Calculated properties

compound; system; method; remark; result
the gas-phase ligand exchange InH2F + AlH3 → InH3 + AlH2F; -; PW6B95-D3(BJ)//ωB97X-D3(BJ); not checked against measurements; enthalpy change of the reaction at 298 K -108.8 kJ mol⁻¹
gas-phase ligand-exchange reaction SiH₃F + BH₃ → SiH₄ + BH₂F; -; CCSD(T)//ωB97X-D3(BJ); not checked against measurements; enthalpy change of the reaction at 298 K -22.3 kJ mol⁻¹
gas-phase oxidative addition Mo(EtCp)2 + Si2H6 → Mo(EtCp)2(SiH3)2; -; r2SCAN-D4//ωB97X-D3(BJ); the same calculation in ωB97M-V missed its lab check on transition metals' reaction enthalpies; enthalpy change of the reaction at 298 K -169.3 kJ mol⁻¹
insertion channel of the gas-phase GeH₂ + Al(CH₃)₂Cl reaction leading to Al(GeH₂Cl)(CH₃)₂; -; PW6B95-D3(BJ)//ωB97X-D3(BJ); the bond is only partly broken in the product; enthalpy change of the reaction at 298 K -114.8 kJ mol⁻¹
protolysis reaction AlCl₃(g) + CH₃C(O)OH(g) → Al(CH₃C(O)O)Cl₂(g) + HCl(g); -; CCSD(T)//ωB97X-D3(BJ); -; enthalpy change of the reaction at 298 K -71.0 kJ mol⁻¹
insertion channel of the gas-phase SiF₂ + SiCl(CH₃)₃ reaction leading to CH₃Si(CH₃)₂SiClF₂; -; r2SCAN-D4//ωB97X-D3(BJ); -; enthalpy change of the reaction at 298 K -142.4 kJ mol⁻¹
insertion channel of the gas-phase SiCl₂ + B(CH₃)₃ reaction leading to CH₃B(CH₃)SiCl₂CH₃; -; PW6B95-D3(BJ)//ωB97X-D3(BJ); -; enthalpy change of the reaction at 298 K -129.9 kJ mol⁻¹
gas-phase ligand-exchange reaction VOCl₃ + AlH(CH₃)₂ → VH(O)Cl₂ + Al(CH₃)₂Cl; -; CCSD(T)//ωB97X-D3(BJ); not checked against measurements; enthalpy change of the reaction at 298 K -41.8 kJ mol⁻¹
gas-phase oxidative addition of HF to RhCl(PF₃) to form RhHClF(PF₃); -; PBE0-D3(BJ)//ωB97X-D3(BJ); the same calculation in ωB97M-V missed its lab check on transition metals' reaction enthalpies; enthalpy change of the reaction at 298 K -34.2 kJ mol⁻¹
gas-phase ligand exchange CoCl2 + SiH3N(CH3)2 → Co(N(CH3)2)Cl + SiH3Cl; -; PBE0-D3(BJ)//ωB97X-D3(BJ); not checked against measurements; enthalpy change of the reaction at 298 K 32.5 kJ mol⁻¹
the gas-phase ligand exchange AlF3 + GeH4 → AlHF2 + GeH3F; -; ωB97M-V//ωB97X-D3(BJ); not checked against measurements; "enthalpy change of the reaction at 298 K 108.7 kJ mol⁻¹; reaction Gibbs energy ΔrG at 100 °C and 1 bar 100.5 kJ mol⁻¹; reaction Gibbs energy ΔrG at 200 °C and 1 bar 98.3 kJ mol⁻¹; reaction Gibbs energy ΔrG at 300 °C and 1 bar 96.1 kJ mol⁻¹; reaction Gibbs energy ΔrG at 400 °C and 1 bar 93.8 kJ mol⁻¹"
gas-phase ligand exchange Ti(N(CH3)2)2Cl2 + Al(CH3)3 → Ti(N(CH3)2)2(CH3)Cl + Al(CH3)2Cl; -; PBE0-D3(BJ)//ωB97X-D3(BJ); not checked against measurements; enthalpy change of the reaction at 298 K 23.5 kJ mol⁻¹
gas-phase ligand-exchange reaction WH₃Cl₃ + BH₃ → WH₄Cl₂ + BH₂Cl; -; r2SCAN-D4//ωB97X-D3(BJ); not checked against measurements; enthalpy change of the reaction at 298 K 12.0 kJ mol⁻¹
gas-phase abstraction by Cl from Cu(acetylacetonate)2, giving Cu(CH₃C(O)CHC(CH₂)O)(acetylacetonate) + HCl; acac: acetylacetonate; PBE0-D3(BJ)//ωB97X-D3(BJ); the same calculation in ωB97M-V missed its lab check on transition metals' reaction enthalpies; enthalpy change of the reaction at 298 K -42.6 kJ mol⁻¹
gas-phase ligand-exchange reaction HfH₂I₂ + BH₃ → HfH₃I + BH₂I; -; CCSD(T)//ωB97X-D3(BJ); not checked against measurements; enthalpy change of the reaction at 298 K 133.7 kJ mol⁻¹
protonolysis reaction SiHBr₃(g) + H₂(g) → SiH₂Br₂(g) + HBr(g); -; PBE0-D3(BJ)//ωB97X-D3(BJ); -; enthalpy change of the reaction at 298 K 74.2 kJ mol⁻¹
the gas-phase protolysis SiHCl(CH3)2 + HCl → SiHCl2CH3 + CH4; -; ωB97M-V//ωB97X-D3(BJ); -; "enthalpy change of the reaction at 298 K -94.1 kJ mol⁻¹; reaction Gibbs energy ΔrG at 100 °C and 1 bar -91.8 kJ mol⁻¹; reaction Gibbs energy ΔrG at 200 °C and 1 bar -91.0 kJ mol⁻¹; reaction Gibbs energy ΔrG at 300 °C and 1 bar -90.0 kJ mol⁻¹; reaction Gibbs energy ΔrG at 400 °C and 1 bar -88.8 kJ mol⁻¹"
gas-phase reaction MoO2(acac)2 + cyclo[NHSiH2NHSiH2] → MoO2(cyclo[NSiH2NHSiH2])(acac) + Hacac; "second reactant: a molecular model of a silazane ring of two Si; surface modeled: silicon nitride; Hacac: acetylacetone (enol), acac: acetylacetonate"; ωB97M-V//ωB97X-D3(BJ); "not checked against measurements; a structure keeps a stray imaginary mode"; "enthalpy change of the reaction at 298 K 39.5 kJ mol⁻¹; reaction Gibbs energy ΔrG at 100 °C and 1 bar 30.4 kJ mol⁻¹; reaction Gibbs energy ΔrG at 200 °C and 1 bar 28.4 kJ mol⁻¹; reaction Gibbs energy ΔrG at 300 °C and 1 bar 26.5 kJ mol⁻¹; reaction Gibbs energy ΔrG at 400 °C and 1 bar 24.8 kJ mol⁻¹"
the gas-phase ligand exchange HfH2(CH3O)2 + AlH3 → HfH3(CH3O) + AlH2(CH3O); -; PW6B95-D3(BJ)//ωB97X-D3(BJ); not checked against measurements; enthalpy change of the reaction at 298 K 68.7 kJ mol⁻¹
protonolysis reaction TiCl₄(g) + PH₃(g) → Ti(PH₂)Cl₃(g) + HCl(g); -; CCSD(T)//ωB97X-D3(BJ); the same calculation in ωB97M-V missed its lab check on transition metals' reaction enthalpies; enthalpy change of the reaction at 298 K 115.5 kJ mol⁻¹
gas-phase ligand-exchange reaction HfI₄ + Zn(C₂H₅)₂ → Hf(C₂H₅)I₃ + Zn(C₂H₅)I; -; PW6B95-D3(BJ)//ωB97X-D3(BJ); not checked against measurements; enthalpy change of the reaction at 298 K -9.3 kJ mol⁻¹
gas-phase protolysis Ti(N(CH3)2)3Cp + CH3OH → Ti(N(CH3)2)2(CH3O)Cp + HN(CH3)2; -; PW6B95-D3(BJ)//ωB97X-D3(BJ); the same calculation in ωB97M-V missed its lab check on transition metals' reaction enthalpies; enthalpy change of the reaction at 298 K -67.3 kJ mol⁻¹
the gas-phase ligand exchange Zr(C2H5)F3 + Zn(C2H5)2 → Zr(C2H5)2F2 + Zn(C2H5)F; -; CCSD(T)//ωB97X-D3(BJ); not checked against measurements; enthalpy change of the reaction at 298 K 119.5 kJ mol⁻¹
insertion channel of the gas-phase SiF₂ + IrH(CO)₄ reaction leading to Ir(SiHF₂)(CO)₄; -; CCSD(T)//ωB97X-D3(BJ); the same calculation in ωB97M-V missed its lab check on transition metals' reaction enthalpies; enthalpy change of the reaction at 298 K -180.2 kJ mol⁻¹